{"formula": "amorphous SiO2 with 4.1 OH per 100 Å² of surface", "case": "bis(ethylcyclopentadienyl)ruthenium adsorbed on a full inhibitor layer of 2,2,6,6-tetramethyl-3,5-heptanedione (enol) (bound by Hthd + OH* → C11H19O2* + H2O; 1.4 per nm²), less one molecule per cell,, cell footprint 1.45 nm²", "xc": "ωB97M-V//r²SCAN+rVV10", "remark": "not checked against measurements; one patch of a glass that a learned potential made; the slab has a lower form", "adsorption energy of the intact molecule, negative when bound [eV]": -1.11}
{"formula": "bare Ru(0001)", "case": "(ethylcyclopentadienyl)(pyrrolyl)ruthenium adsorbed on a full inhibitor layer of butanethiol (bound by BuSH → C4H9S* + ½ H2; 5.7 per nm²), 1.57 nm² cell", "xc": "r²SCAN+rVV10", "remark": "not checked against measurements", "adsorption energy of the intact molecule, negative when bound [eV]": -0.51}
{"formula": "amorphous Si3N4, surface groups: 4.3 NH2/nm² + 4.3 NH/nm²", "case": "Hf(NO3)4 adsorbed on a full inhibitor layer of acetic acid (bound by AcOH + NH2* → C2H3O2* + NH3; 4.3 per nm²), cell footprint 1.16 nm²", "xc": "ωB97M-V//r²SCAN+rVV10", "remark": "not checked against measurements; one patch of a glass that a learned potential made; the slab has a lower form", "adsorption energy of the intact molecule, negative when bound [eV]": -1.38}
{"formula": "clean W(110)", "case": "trimethoxy(phenyl)silane adsorbed, cell footprint 1.13 nm²", "xc": "rev-vdW-DF2//r²SCAN+rVV10", "remark": "this method missed its lab check on desorption; crowded by its periodic images", "adsorption energy of the intact molecule, negative when bound [eV]": -4.04}
{"formula": "clean Mo(110)", "case": "MoCl5 adsorbed on a full inhibitor layer of butylamine (bound by BuNH2 → C4H10N* + ½ H2; 5.9 per nm²), less one molecule per cell,, cell footprint 1.54 nm²", "xc": "optB88-vdW//r²SCAN+rVV10", "remark": "not checked against measurements; it binds more strongly between the inhibitors; the adsorbed precursor is ionized, so this holds only at about one per cell", "adsorption energy of the intact molecule, negative when bound [eV]": -1.83}
{"formula": "amorphous HfO2 with 6.7 OH per 100 Å² of surface", "case": "tetrakis(tert-butoxo)hafnium adsorbed on a full inhibitor layer of bis(dimethylamino)dimethylsilane (bound by SiMe2(NMe2)2 + H* → SiC4H12N* + C2H7N; 1.7 per nm²), cell footprint 1.19 nm²", "xc": "HSE06-D3(BJ)//r²SCAN+rVV10", "remark": "not checked against measurements; crowded by its periodic images; one patch of a glass that a learned potential made", "adsorption energy of the intact molecule, negative when bound [eV]": -1.28}
{"formula": "bare TiN(100)", "case": "bis(ethylcyclopentadienyl)ruthenium adsorbed on a full inhibitor layer of methanethiol (bound by MeSH → CH3S* + ½ H2; 6.2 per nm²), less one molecule per cell,, 1.78 nm² cell", "xc": "r²SCAN+rVV10", "remark": "not checked against measurements", "adsorption energy of the intact molecule, negative when bound [eV]": -0.68}
{"formula": "amorphous Al2O3 with 7.2 OH per nm²", "case": "bis(cyclopentadienyl)dihydridomolybdenum adsorbed on a full inhibitor layer of bis(dimethylamino)dimethylsilane (bound by SiMe2(NMe2)2 + H* → SiC4H12N* + C2H7N; 1.8 per nm²), 1.11 nm² cell", "xc": "r²SCAN+rVV10", "remark": "not checked against measurements; one patch of a glass that a learned potential made; the slab has a lower form", "adsorption energy of the intact molecule, negative when bound [eV]": -0.59}